Formula	System	Theory	Remark	Adsorption energy (negative values indicate binding) [eV]	Adsorption energy difference from the bare surface (positive if weaker) [eV]
Ru(EtCp)(dmpd) adsorbed on Ru(10-15) precovered with 5.9 O per nm²	1.69 nm² cell, dmpd: 2,4-dimethylpentadienyl	rev-vdW-DF2	this method missed its lab check on clean surfaces; the layer rearranges into a higher form than its reference, and a lower one may exist; the search may have missed a lower arrangement of the layer	-3.12	1.00